crystal	case	functional	remark	monolayer thickness (top atom of the uncoated surface to top atom of the molecules, excluding H) [Å]
Si(111), with one OH on each top Si atom	ordered monolayer of the silanetriol C12H28O3Si (O-H* + R-Si(OH)3 → O-Si(OH)2R* + H2O, R = dodecyl), 3.13 molecules per nm², 2 per cell	rev-vdW-DF2	this kind of calculation missed its lab check; the silanes aren't cross-linked	10.1
(111) face of bare platinum	ordered monolayer of the phosphonic acid C11H25O3P (R-PO(OH)2 → RPO3H* + ½ H2, R = undecyl), 4.28 molecules per nm², 2 per cell	rev-vdW-DF2	this kind of calculation missed its lab check	14.3
(111) face of bare gold	ordered monolayer of the sulfonic acid C18H38O3S (R-SO3H → RSO3* + ½ H2, R = octadecyl), 4.58 molecules per nm², 1 per cell	rev-vdW-DF2	this kind of calculation missed its lab check; without the herringbone reconstruction	21.2